DFT results

We ran HSE06 hybrid DFT on monoclinic Lu4Al2O9 and found that its net spin moment is 0.00 Bohr magnetons per atom.
We ran r2SCAN meta-GGA on orthorhombic Ag2CdFe2Se5 (Cmc2_1, No. 36) and found that its net spin moment is 0.00 Bohr magnetons per atom.
When orthorhombic CsZrF5 (Imma, No. 74) is calculated with r2SCAN meta-GGA, the net spin moment is 0.00 Bohr magnetons per atom.
We ran r2SCAN meta-GGA on Mg2RhH6 (Fm-3m) and found that its net spin moment is 0.00 Bohr magnetons per atom.
When Nd3MnAlS7 (P63) is calculated with r2SCAN meta-GGA (remark: 4f moments left out), the net spin moment is 0.00 Bohr magnetons per atom.
We ran DFT (PBE) on hexagonal SrAuSi (P-6m2, No. 187) and found that its net spin moment is 0.00 Bohr magnetons per atom.
We ran r2SCAN meta-GGA on rhombohedral CaIn2P2 (R-3m, No. 166) and found that its net spin moment is 0.00 Bohr magnetons per atom.
We ran r2SCAN+rVV10 on orthorhombic Mn(NH3)2I2 (Pbam, No. 55) and found that its net spin moment is 0.00 Bohr magnetons per atom.
We ran rev-vdW-DF2 on Cs2Se (P42/mnm) and found that its net spin moment is 0.00 Bohr magnetons per atom.
When Ca2AuSb (Fm-3m) is calculated with r2SCAN meta-GGA, the net spin moment is 0.00 Bohr magnetons per atom.
When orthorhombic K2TiP2 (Ibam, No. 72) is calculated with r2SCAN meta-GGA, the net spin moment is 0.00 Bohr magnetons per atom.
We ran r2SCAN meta-GGA on trigonal HfW3O8 (P3m1, No. 156) and found that its net spin moment is 0.00 Bohr magnetons per atom.
When triclinic CoVI5 (P-1, No. 2) is calculated with r2SCAN+U+rVV10, the net spin moment is 0.00 Bohr magnetons per atom.
We ran r2SCAN+rVV10 on ScPdAs (F-43m) and found that its net spin moment is 0.00 Bohr magnetons per atom.
We ran r2SCAN+rVV10 on tetragonal La3WN5 (I4/mcm, No. 140) and found that its net spin moment is 0.00 Bohr magnetons per atom.
When monoclinic Cs3PuO4(OH)2·3H2O (C2/c, No. 15) is calculated with r2SCAN+rVV10 (remark: the magnetic order is undecided), the net spin moment is 0.05 Bohr magnetons per atom.
When tetragonal Rb2LiLuSb2 (P-4m2, No. 115) is calculated with r2SCAN meta-GGA, the net spin moment is 0.00 Bohr magnetons per atom.
We ran r2SCAN meta-GGA on tetragonal Co3Pt4Ga (P4/mmm, No. 123) and found that its net spin moment is 0.00 Bohr magnetons per atom.
We ran r2SCANh on rhombohedral Ra3SeF4 (R-3m, No. 166) and found that its net spin moment is 0.00 Bohr magnetons per atom.
When orthorhombic CsAlO2 (Cmce, No. 64) is calculated with DFT (PBE), the net spin moment is 0.00 Bohr magnetons per atom.
We ran rev-vdW-DF2 on monoclinic TiTe3 (P2_1/m, No. 11) and found that its net spin moment is 0.00 Bohr magnetons per atom.
We ran DFT (PBE) on antiperovskite Mn3PdN and found that its net spin moment is 0.00 Bohr magnetons per atom.
We ran r2SCAN+rVV10 on tetragonal OsOF3 (P4_2/mnm, No. 136) and found that its net spin moment is 0.00 Bohr magnetons per atom.
We ran r2SCAN meta-GGA on BeTe (P-3m1) and found that its net spin moment is 0.00 Bohr magnetons per atom.